Computed values

r²SCAN predicts that the (110) surface of Ag3Cu7 in P4/mmm (8.0 Å film) has an electron work function of 4.59 eV. HISS predicts that Hf$_{4}$Ru$_{3}$Ir(100) surface in I4/mmm (t$_{film}$ = 4.6 Å) has an electron work function of 4.18 eV. HSE predicts that Pt$_{3}$Pd$_{2}$Zn$_{4}$(0001) surface in P$\bar{3}$m1 (t$_{film}$ = 8.0 Å) (remark: doubtful) has an electron work function of 4.92 eV. HISS predicts that Pt$_{4}$NiAg(101) surface in P4/mmm (t$_{film}$ = 10.7 Å) has an electron work function of 4.88 eV. GGA-PBEsol predicts that Hf$_{4}$C$_{2}$AsSe(11$\bar{2}$0) surface in P$\bar{6}$m2 (t$_{film}$ = 6.8 Å) has an electron work function of 3.90 eV. HSE12s predicts that a (100) thin film of WPd$_{3}$ (~9 Å thick ({0001} of the parent hexagonal lattice)) has an electron work function of 5.09 eV. r²SCAN gives Mg$_{4}$Rh$_{2}$Ag$_{3}$(10$\bar{1}$0) surface in P$\bar{3}$m1 (t$_{film}$ = 7.7 Å) an electron work function of 3.88 eV. HSE predicts that the (001) surface of Ag4Al7 in C2/m (13.1 Å film) has an electron work function of 4.32 eV. r²SCAN gives LaRuCoB$_{2}$(100) surface in I$\bar{4}$m2 (t$_{film}$ = 7.5 Å) an electron work function of 4.03 eV. r2SCAN+SOC predicts that VIr$_{2}$Al$_{8}$(001) surface in Immm (t$_{film}$ = 16.6 Å) has an electron work function of 4.69 eV. GGA-PBEsol predicts that a (100) thin film of Ir$_{3}$Co (~8 Å thick, outermost Co replaced by Rh) has an electron work function of 5.54 eV. TASK predicts that a (110) film of TiAu2Al (about 9 Å thick) (remark: doubtful) has an electron work function of 4.11 eV.